Simulation summary

solid Ti(C10H11)Cl3 (C10H11 has SMILES c1cc2c([cH-]1)C1CCC2C1), molecular crystal, space group Pca21, 4 formula units per primitive cell by rev-vdW-DF2 → Ti-Cl bond length (avg.) 2.246 angstrom, Ti-C bond length (avg.) 2.358 angstrom, intermolecular d_min(Cl···H) 2.60 angstrom, nearest H–H distance between neighbouring molecules 2.31 angstrom, intermolecular d_min(Cl···C) 3.53 angstrom, intermolecular d_min(Ti···C) 4.12 angstrom
solid Ti(C5Me5)(C5H7N2)Cl2 (C5H7N2 has SMILES Cc1cc(C)[n-]n1), molecular solid, space group: P-1, formula units per primitive cell: 2 by rev-vdW-DF2 → Ti-Cl bond length (avg.) 2.304 angstrom, Ti-N bond length (avg.) 2.034 angstrom, Ti-C bond length (avg.) 2.369 angstrom, intermolecular d_min(Cl···H) 2.76 angstrom, intermolecular d_min(C···H) 2.76 angstrom, nearest C–C distance between neighbouring molecules 3.34 angstrom